Calculated properties

monoclinic HfO₂ (P2₁/c, No. 14), nearest-neighbor V(O)–S(O) pair, charge 0, on the O site with 3 Hf at 2.04 to 2.14 Å, atom: Hf with 5 O at 2.03 to 2.32 Å and 1 S at 2.36 Å, 2.2 Å from the defect by r2SCAN meta-GGA -> ground-state q_Bader(Hf) 2.29 e, shift in the QTAIM atomic charge of Hf from its value in the defect-free crystal -0.36 e
ordered Hf₀.₅Zr₀.₅O₂ (Pc, No. 7), nearest-neighbor F(O)–C(O) pair, polar orthorhombic phase, Hf and Zr in alternate (001) planes, charge -1, on the O site with 2 Hf at 2.12 to 2.24 Å and 2 Zr at 2.15 to 2.26 Å and the O site with 2 Zr at 2.03 to 2.16 Å and 1 Hf at 2.13 Å, atom: Hf with 5 O at 2.08 to 2.20 Å, 1 C at 2.15 Å and 1 F at 2.27 Å, 2.1 Å from the defect by r2SCAN meta-GGA -> ground-state q_Bader(Hf) 2.53 e, shift in the QTAIM atomic charge of Hf from its value in the defect-free crystal -0.13 e
amorphous SiO₂ with a surface Si-CH₃ density of 4.1 nm⁻², Hf atom (in Cl3Hf; bonded to 3 Cl, and to O of the surface) of reacted HfCl4 (split into Cl3Hf (on O) and Cl (on Si)), coverage = 0.69/nm2 by r2SCAN on r2SCAN+rVV10 geometries (remark: one small patch, and a learned potential made the glass; other products may be lower) -> ground-state partial charge on Hf from Bader analysis 2.40 e, Hf Bader charge (core-hole state, incl. hole charge) 2.44 e, extra electrons in the adsorbate's Bader volumes with the core hole relative to the ground state (overestimate of charge transfer) 0.28
TaSi₂ (tantalum silicide) (P6₂22, No. 180), Hf on Ta's site at the stacking fault on (0001), R = 1/6[2-1-10] by r2SCAN meta-GGA -> QTAIM charge of Hf in the site adjacent to the fault plane 1.36 e, d_min(Hf–X) at the site nearest the fault plane, X = any neighboring atom 2.666 Å, Bader charge of Hf far from the fault 1.35 e, distance between Hf and its closest neighboring atom, far from the fault 2.631 Å, ΔV_rel at a site remote from the fault plane 4.0 Å³
monoclinic HfO₂(010) sandwiched between TiN(001) electrodes with an excess of 3.7 O atoms/nm², Hf atom (bonded to 6 O at 1.98 to 2.29 Å; bonded to the added O; 3.0 Å into the monoclinic HfO2(010) from the electrode's outer plane) at interstitial O (2.0 Å into the monoclinic HfO2(010) from the electrode's outer plane) in a stack by r2SCAN meta-GGA (remark: one small model of the interface; includes a wider rearrangement of the stack) -> Bader partial charge q of hafnium (ground state) 2.69 e, screening charge (electrons gained) on the core-hole atom in bands within roughly 1 eV of EF 0.32
clean Si(100)-p(2×2) with buckled dimers, Hf atom (bonded to 4 I, and to 2 Si of the surface) of intact adsorbed HfI4, coverage = 0.85/nm2 by r2SCAN on r2SCAN+rVV10 geometries (remark: less sure, as electrons probably drifted into a level that the hole pulls down) -> Hf Bader charge (core-hole state, incl. hole charge) 1.36 e, extra electrons in the adsorbate's Bader volumes with the core hole relative to the ground state (overestimate of charge transfer) 0.80
NiAl(110) (clean surface), Hf atom (bonded to 3 N and 5 C) of intact adsorbed HfCp(NMe2)3, coverage = 1.08/nm2 by r2SCAN on r2SCAN+rVV10 geometries -> ground-state partial charge on Hf from Bader analysis 2.26 e
hydroxylated alpha-phase Al₂O₃ (0001) with 15.3 × 10¹⁴ bridging OH groups per cm², Hf atom (in C12H30HfN3; bonded to 3 N, and to 3 O of the surface) of the adsorbed product of the step O-H* + Hf(NEt2)4 → O-Hf(NEt2)3* + HNEt2, coverage = 0.73/nm2 by r2SCAN on r2SCAN+rVV10 geometries (remark: the product may have lower forms) -> ground-state partial charge on Hf from Bader analysis 2.52 e, Hf Bader charge (core-hole state, incl. hole charge) 2.55 e, extra electrons in the adsorbate's Bader volumes with the core hole relative to the ground state (overestimate of charge transfer) 0.28